Simulation summary

compound	symmetry	case	method	remark	result	expt.
Ruddlesden–Popper Sr3V2O7	I4/mmm	As substituting for O (site 2 of 3), 1 in 28	r²SCAN	doubtful: the cells may be in different spin or electronic states, so their differences needn't come from the stated change	lattice parameter a 3.857 Å; lattice constant c 20.70 Å; change in cell volume per atom 4.689 %	-
In7GaPAs7	P1	Te substituting for As (site 5 of 7), 1 in 14	r²SCAN	-	lattice parameter a 4.329 Å; lattice constant c 14.60 Å; average bond length at the dopant site (4 nearest neighbors) 2.842 Å; change in cell volume per atom 2.389 %	-
Li4TeO5	P-1, no. 2	Mg_{Li} (site 2 of 5), 1 in every 16 substituted	r²SCAN	-	lattice parameter a 5.127 Å; lattice constant b 5.128 Å; lattice constant c 7.885 Å; average bond length at the dopant site (4 nearest neighbors) 2.058 Å; change in cell volume per atom 1.675 %	-
SnGe8Si3	C2, no. 5	Sb_{Ge} (site 4 of 5), 1 in every 24 substituted	r²SCAN	-	lattice parameter a 5.732 Å; lattice constant b 17.06 Å; lattice constant c 5.723 Å; average bond length at the dopant site (4 nearest neighbors) 2.658 Å; change in cell volume per atom 1.874 %	-
TiAuAl	F-43m, no. 216	Zr_{Ti}, 1 in every 8 substituted	r²SCAN	-	lattice parameter a 6.099 Å; average bond length at the dopant site (4 nearest neighbors) 2.694 Å; change in cell volume per atom 1.505 %	-
Mg3HgTe4	P-43m, no. 215	P_{Te}, 1 in every 16 substituted	r²SCAN	-	lattice parameter a 6.449 Å; average bond length at the dopant site (4 nearest neighbors) 2.491 Å; change in cell volume per atom -1.959 %	-
NiSn4	P4/nbm, no. 125	Al_{Sn}, with 6.25% aluminum	GGA-PBEsol	-	lattice parameter a 6.194 Å; lattice constant c 5.687 Å; average bond length at the dopant site (2 nearest neighbors) 2.559 Å; change in cell volume per atom -1.911 %	-
TmAl2	Fd-3m	-	GGA-PBEsol	-	lattice parameter a 7.782 Å	a = 7.77 Å (Cu2Mg type)
Hf2ZrTiN4	P3m1, no. 156	-	r²SCAN	-	lattice parameter a 3.107 Å; lattice constant c 10.74 Å; density 10.21 g/cm^3; mean nearest-neighbour distance 2.228 Å; shortest nearest-neighbor distance 2.189 Å	-
NiAuSnSb	P3m1	Cd substituting for Sn, 1 in 9	r²SCAN	-	lattice parameter a 4.132 Å; lattice constant c 5.356 Å; average bond length at the dopant site (6 nearest neighbors) 2.782 Å; change in cell volume per atom -0.373 %	-
HfMoN2	P-6m2, no. 187	W_{Hf}, with 12.5% tungsten	r²SCAN	-	lattice parameter a 3.607 Å; lattice constant c 4.430 Å; average bond length at the dopant site (5 nearest neighbors) 2.077 Å; change in cell volume per atom -0.912 %	-
Pb2SeTe	Pm	As substituting for Te (site 3 of 3), 1 in 6	r²SCAN	-	lattice parameter a 6.356 Å; lattice constant b 6.294 Å; lattice constant c 10.02 Å	-
CsRbHgSn	Amm2, no. 38	-	GGA-PBEsol	-	lattice parameter a 6.999 Å; lattice constant b 11.56 Å; lattice constant c 8.375 Å	-
half-Heusler TiIrAs	-	-	r²SCAN	-	lattice parameter a 5.901 Å; density 10.18 g/cm^3; mean nearest-neighbour distance 2.555 Å; shortest nearest-neighbor distance 2.555 Å	-
Mo2RuAl5	P4/mmm, no. 123	Ag_{Ru}, 1 in every 4 substituted	GGA-PBEsol	-	lattice parameter a 3.803 Å; lattice constant c 8.193 Å; average bond length at the dopant site (12 nearest neighbors) 2.764 Å; change in cell volume per atom 0.949 %	-
Ti3Fe5RuSi3	Imm2	-	HSE	-	lattice parameter a 4.020 Å; lattice constant b 12.06 Å; lattice constant c 5.691 Å; density 7.322 g/cm^3; mean nearest-neighbour distance 2.427 Å; Si–neighbour distance averaged over the 14 closest atoms 2.626 Å	-
Y5SnS4	I4/m, no. 87	C_{S}, 1 in every 12 substituted	r²SCAN	-	lattice parameter a 8.948 Å; lattice constant c 5.699 Å; average bond length at the dopant site (6 nearest neighbors) 2.560 Å; change in cell volume per atom -0.972 %	-
PtAg5	Pm, no. 6	-	GGA-PBEsol	-	lattice parameter a 2.853 Å; lattice constant b 4.667 Å; lattice constant c 7.500 Å; density 12.46 g/cm^3; mean nearest-neighbour distance 2.808 Å; Pt–neighbour distance averaged over the 12 closest atoms 2.837 Å	-
Ti4C3Sb	P6_3/mmc, no. 194	N_{C} (site 2 of 2), with 16.7% nitrogen	r²SCAN	-	lattice parameter a 3.144 Å; lattice constant c 23.14 Å; average bond length at the dopant site (6 nearest neighbors) 2.155 Å; change in cell volume per atom -0.716 %	-
Cd4ZnSeTe4	Cm, no. 8	-	r²SCAN	-	lattice parameter a 14.94 Å; lattice constant b 4.509 Å; lattice constant c 11.04 Å; β angle of the conventional unit cell 119.3 °	-
Zr4Ru7Si6	Im-3m, no. 229	Ti_{Zr}, 1 in every 8 substituted	r²SCAN	-	lattice parameter a 8.003 Å; average bond length at the dopant site (12 nearest neighbors) 2.807 Å; change in cell volume per atom -0.890 %	-
Sr3MgV2O9	P-3m1, no. 164	Si_{V}, 1 in every 6 substituted	r²SCAN	-	lattice parameter a 5.453 Å; lattice constant c 6.690 Å; average bond length at the dopant site (6 nearest neighbors) 1.805 Å; change in cell volume per atom -0.868 %	-
LaRu2Ga3	P6/mmm, no. 191	Zn_{Ga}, 1 in every 18 substituted	r²SCAN	-	lattice parameter a 5.509 Å; lattice constant c 4.070 Å; average bond length at the dopant site (8 nearest neighbors) 2.677 Å; change in cell volume per atom -0.192 %	-
NiAs-type IrSn	-	substitutional bismuth on the iridium site, 5.56% Bi doping	r²SCAN	-	lattice parameter a 4.060 Å; lattice constant c 5.584 Å; average bond length at the dopant site (8 nearest neighbors) 2.927 Å; change in cell volume per atom 2.652 %	-